Simulation summary

We ran r2SCAN meta-GGA on the (101) surface of AlV2O4 [I41/amd] (ending in half a plane of V over Al) and found that its work function is 2.78 eV.